Simulation summary

Within PBEsol ΔSCF on HSE06 geometries, an O atom (bonded to 2 Ga at 1.82 to 2.10 Å, 1 Zn at 2.01 Å and 1 In at 2.24 Å; 4.6 Å from the defect's centre; 4.6 Å into the amorphous InGa3Zn2O8 from the interface) at an O vacancy (charge +2; 6.5 Å into the amorphous InGa3Zn2O8 from the interface) in a stack of amorphous Al2O3/amorphous InGa3Zn2O8 heterostructure (remark: atoms' shifts narrowly missed their lab check; one small model of the interface; includes a wider rearrangement of the stack; atoms move off their sites) is found to have an O 1s binding energy shift with respect to the same atom without the defect of 0.78 eV, an O 1s core-level shift in the initial-state approximation, with respect to the same atom in the absence of the defect of 0.76 eV and a final-state contribution to the O 1s core-level shift relative to the same atom without the defect of 0.02 eV.
A surface Cu atom (bonded to O, and to Cl of the adsorbate; 0.8 Å below the adsorbate-free surface's top heavy atom; one of 2 alike) beside reacted Si2Cl6 (split into Cl4Si2 (on Cu and O) and 2 × Cl (on Cu)) on bare, unpassivated (111) Cu2O (coverage 0.81 per nm²) was studied in r2SCAN+rVV10 (remark: another termination may be more stable; the surface is metastable, as it has a lower form; other products may be lower), where its Cu–O bond length equals 1.84 Å and its substrate–adsorbate bond distance d(Cu–Cl) equals 2.09 Å.
the aqueous [B(C2H4NO2)(C2H5NO2)(OH)2] complex (tetrahedral, singlet, ligand bound by 1 amine N and 1 carboxyl O, protonated at amine N; ligand, in any protonation state: glycinate) was studied in B3LYP-D4/C-PCM with no outer waters, where its harmonic frequency of the highest-energy normal mode equals 3825 cm-1.
a Ga vacancy near the interface of pseudomorphic Al0.5Ga0.5N on GaN(0001) (3.6 Å into the GaN from interface 1, the Ga face, (0001), of GaN against Al0.5Ga0.5N, at a site bonded to 4 N) was studied in HISS (remark: one site in one model; the defect moves or rebonds away from this site; the same calculation in HSE06 missed its lab check), where its Et − Ev (+3/0), GaN equals 1.00 eV.
Within rev-vdW-DF2 with HSE06 band edges, Cr at an interstitial site (Cr_i) in BiSbTe3 [P2/m] (an ordered alloy, with the pure elements as reservoirs) (remark: an unsure finite-size correction; a lower state may be missing; not checked against measurements) is found to have a defect formation energy E^f for a mid-gap Fermi level of 1.05 eV and a q minimizing the formation energy E_f(q) at EF = Eg/2 above the VBM of 1 e.
Si on N's site next to Ti on Si's site in β-Si3N4 [P63/m] (charge 0, spin 1/2, on the N site with 3 Si at a mean 1.73 Å, about Cs symmetry, nucleus: Ti with 4 N at 2.15 to 2.52 Å and 1 Si at 2.32 Å, part of the defect and with the most spin) was studied in PBEsol on HSE06 geometries, where its atomic spin population (Voronoi partitioning) equals 0.779 electrons.
An O atom (neighbours Ga at 1.85 Å (which has 4 O), Ga at 1.87 Å (4 O), In at 2.21 Å (5 O); 3.74 Å from the defect) at an O vacancy holding one H (charge +1; as H on metal; the missing O was bonded to 1 In and 2 Ga; nearest metals Ga at 1.8 Å, Ga at 1.9 Å, In at 2.1 Å, Ga at 3.0 Å and Ga at 3.3 Å) in amorphous indium-gallium oxide (1:2 In:Ga) was studied in r2SCAN ΔSCF (remark: not checked against measurements; a learned potential made the glass; without the cell's charged background, about 0.2 eV higher per unit of positive charge), where its O 1s core-level binding energy shift relative to the O average in the defect-free film equals 0.35 eV.
Within r2SCAN meta-GGA, vacancy-mediated migration of vanadium in Ta2N [P-31m] (on Ta's site, paired with a vacancy of Ta) (remark: not checked against measurements; activation energies built on it missed their lab check) is found to have an Em in the (001) plane of 3.55 eV, an Em (3D), upper bound of 3.89 eV and a peak energy of the highest impurity–vacancy exchange step, measured from the most strongly bound impurity–vacancy pair of 2.84 eV.